DFT results

PET-OMat-S+D3(BJ) (machine-learned potential) predicts that triclinic GaAuTe2 (P1) (biaxial ε_∥ = -0.5%, (001) plane) (remark: without LO-TO splitting) has a top zone-centre optical mode of 236 cm⁻¹.
HSE06 hybrid DFT predicts that monoclinic Al4TaTi3 (C2) has a calculated electronic band gap of 0.00 eV.
optB88-vdW predicts that orthorhombic AlWV (Cmcm) has a volume of 14.7 Å^3/atom.
AM05 predicts that tetragonal RhNb2 (I4/mcm) has a calculated electronic band gap of 0.00 eV.
PET-MAD-S 1.6+D3(BJ) (machine-learned potential) gives Ba2SrNb2O8 (R-3m) a volume of 16.7 Å^3/atom.
PET-OMat-S+D3(BJ) (machine-learned potential) gives tetragonal HfOSe (P4/nmm) a volume of 14.5 Å^3/atom.
HSE06 hybrid DFT predicts that Sr3CdIn2 (P4/mmm) has a ΔH_f of -0.41 eV/atom.
DFT-LDA predicts that cubic Ca3NF3 (Pm-3m) has a ΔH_f of -3.11 eV/atom.
HSE06 hybrid DFT gives orthorhombic ordered Ga0.25Al0.75Sb0.25As0.75 (Pmm2) (remark: doubtful) a m_h* (harmonic average over directions) of 0.326 m0.
PET-OMAD-S (machine-learned potential) gives monoclinic ordered Ba0.25Ca0.75ZnGe (C2/m) (-2.4% axial strain in the [001] direction) (remark: without LO-TO splitting) a top zone-centre optical mode of 248 cm⁻¹.
evGW@r2SCAN gives tetragonal Ga2InSb3 (I-4m2) a calculated direct gap E_g,dir of 0.662 eV.
HSE06 hybrid DFT gives Ag4Hg (Immm) an electronic density of states near the Fermi level (within about 0.2 eV) of 0.222 states/eV per atom.
r2SCAN meta-GGA gives orthorhombic Cu2SiS2Te (Imm2) (at 4 GPa) (remark: without LO-TO splitting) a top zone-centre optical mode of 544 cm⁻¹.
GLLB-SC gives trigonal Ti2HfSiC4 (P3m1) an electron effective mass of 0.75 m0.
SCAN+rVV10 gives cubic InCuNiNb (F-43m) (in the unit cell of HfNiCuIn) a total magnetic moment per atom of 0.00 Bohr magnetons per atom.
HSE06 hybrid DFT predicts that monoclinic ordered InSe0.5S0.5 (P2/m) has a volume of 26.9 Å^3/atom.
DFT (PBEsol) gives cubic InCo7 (Fm-3m) a total magnetic moment per atom of 1.30 Bohr magnetons per atom.
rVV10 gives monoclinic ordered Mo0.5W0.5Se1.75S0.25 (Cm) a calculated electronic band gap of 0.77 eV.
PET-OMAD-S+D3(BJ) (machine-learned potential) gives LaSe2 (C2/m) (remark: doubtful: it relaxed to a cell whose proportions differ from the given one's by over 8%) a volume of 27.5 Å^3/atom.
HSE06 hybrid DFT predicts that tetragonal ordered Al2SnTe0.5S0.5 (I-4) has a calculated electronic band gap of 1.39 eV.
DFT (PBEsol) gives NiAl2 (Immm) a ΔH_f of -0.41 eV/atom.
r2SCAN+D4 gives monoclinic AuNa4I2Cl (P2/m) a relative permittivity ε_r (electronic contribution, averaged over directions) of 3.585 and a zero-frequency electronic refractive index (directional average) of 1.893.
r2SCAN meta-GGA gives Cd4HgSeTe4 (I-4) (+1.2% uniaxial strain along [110]) (remark: without LO-TO splitting) a top zone-centre optical mode of 170 cm⁻¹.
AM05 gives trigonal Ga2AgAu2Y (P-3m1) a volume of 18.4 Å^3/atom.